DFT results

When NaVCl3 (No. 62) is calculated with r2SCAN+rVV10, the energy of formation is -1.89 eV per atom.

We ran r2SCAN+U on Cr3WO8 (No. 3) and found that its energy of formation is -2.23 eV per atom.

When NaMn4O8 (No. 12) (element: Na) is calculated with r2SCAN+U, the energy above rivals once emptied of Na is 52 meV per atom.

When Ni2Al2Si (No. 156) is calculated with GGA-PBEsol, the computed band gap is 0.00 eV.

We ran r²SCAN on La5Cr3Tc3O18 (No. 1) and found that its computed least direct gap is 1.68 eV.

When LuPt2In (Fm-3m) (compare: structure) is calculated with PBEsol against the same structure, the energy in PBEsol above the lower structure in its try's report is 24 meV per atom.

When CeNi3Te6 (No. 148) is calculated with r²SCAN, the energy of formation is -0.45 eV per atom.

When Rb2ReI2Br4 (I4/m) is calculated with r2SCAN+rVV10, the largest atomic moment is 1.97 μB, the magnetisation is 0.00 T and the lead of parallel spins over the best other order is -18 meV per magnetic atom.

When Be2P3O6F7 (I212121) is calculated with HSE, the computed least direct gap is 8.26 eV.

We ran r²SCAN on Li7Ag5Se6 (No. 5) and found that its density is 5.04 g/cm³, its energy above competing phases is 15 meV/atom and its cohesive energy is 3.13 eV/atom.

We ran r2SCAN+U on Tl7Ni2F11 (Imm2) and found that its energy of formation is -2.02 eV per atom.

We ran r2SCAN+rVV10 on CuFe2O4 (C2/c) and found that its density is 5.50 g/cm³, its energy above competing phases is 30 meV/atom and its cohesive energy is 5.06 eV/atom. As measured, CuFe2O4 (phase not stated) has a density of 5.42 g/cm³ (X-ray density).